DFT results

Compound; Space group; Case; Functional; Remark; Result
In₃GaAlSb₅; Cm, #8; -; DFT (PBEsol); -; atomic volume 32.2 Å^3/atom
LaCd₂HgSi; I4mm, #107; -; DFT (PBEsol); -; "density of states within about 0.2 eV of the Fermi energy 0.272 states/eV per atom; Voigt–Reuss–Hill shear modulus 41.34 GPa; aggregate Young's modulus Y (VRH) 105.1 GPa; single-crystal elastic constant C11 121.6 GPa; single-crystal elastic constant C12 53.01 GPa; single-crystal elastic constant C13 54.47 GPa"
SnZn3Se4; R3m; -; HSE06 hybrid DFT; -; "density 5.002 g/cm^3; ⟨dNN⟩ 2.512 Å; unit-cell parameter a 4.054 Å; c-axis lattice parameter 44.14 Å; mean distance d_avg of the 4 nearest atoms from the Sn site 2.921 Å"
K₂PdS₃; C2/m, #12; -; HSE06 hybrid DFT; -; E_form -0.65 eV atom⁻¹
Mg₃Cd₂O₅; C2/m, #12; -; DFT (PBEsol); -; calculated minimum vertical band gap 1.724 eV
KInS; P2₁/m, #11; -; HISS+SOC; -; calculated minimum vertical band gap 1.984 eV
SrMg₂Sn₂; I4/mmm, #139; -; HSE06 hybrid DFT; -; bulk modulus B 31 GPa
CaAg₂GeS₄; I222, #23; -; r2SCAN meta-GGA; -; lowest optical-branch frequency at the BZ center (negative for an imaginary mode) 51.80 cm-1
InGa2PSb2; I-4m2; -; DFT (PBEsol); doubtful; c-axis phonon thermal conductivity κph at room temperature 6.174 W m⁻¹ K⁻¹
B₄P₂AsSb; Amm2, #38; -; DFT (PBEsol); doubtful; εs 10.7
CaSc₂Ni₃; P4/mmm, #123; -; SevenNet-l3i5 (machine-learned potential); -; E_form -0.38 eV atom⁻¹
chalcopyrite copper gallium diselenide; I4̄2d, #122; at 0.5 GPa; PET-OMAD-S (machine-learned potential); -; "Voigt–Reuss–Hill shear modulus 27.29 GPa; aggregate Young's modulus Y (VRH) 72.39 GPa; single-crystal elastic constant C11 91.23 GPa; single-crystal elastic constant C12 58.83 GPa; single-crystal elastic constant C13 58.59 GPa; single-crystal elastic constant C33 90.52 GPa"
Ca₂Pd₂Cu; Immm, #71; -; PET-OMAD-S (machine-learned potential); -; bulk modulus B 74 GPa
magnesium tantalate; C2/m, #12; -; r2SCAN meta-GGA; -; E_form -3.05 eV atom⁻¹
RuCuBi₂O₆; R3, #146; at 4 GPa; PBEsol+SOC; "not the ground state; doubtful: the run may have ended in a false, metastable or unconverged electronic or spin state"; "density of states within about 0.2 eV of the Fermi energy 0.764 states/eV per atom; maximum local spin moment 0.006 μ_B"
Hf₂SnPtSe₈; P3m1, #156; -; rVV10; doubtful: the gap is so narrow that the bands may be crossed or inverted; calculated energy gap 0.05 eV